Calculated properties

half-Heusler NiTiSi; MACE-MPA-0+D3(BJ) (machine-learned potential); frequency of the lowest Γ-point optical mode (negative values denote imaginary frequencies) 257.1 1/cm
ordered Sc₀.₂₅Al₀.₇₅N (Cm), Cm order with 46% unlike pairs; r²SCANh (remark: doubtful: it includes the strain energy of another functional's geometry); relative energy vs. the Cm ordering with 42% heteroatomic pairs -13.99 meV atom⁻¹
WVTi₃C₅ (R3m); r2SCAN; cell volume per atom 9.9 Å³/atom
GeC₅ (P3m1), -1.2% biaxial strain in the (0001) plane; GFN1-xTB (tight binding); hole conductivity effective mass (directional harmonic mean) 0.834 mₑ; strain energy per atom 5.178 meV atom⁻¹; mean in-plane stress σ_∥ (positive = tensile) -9.328 GPa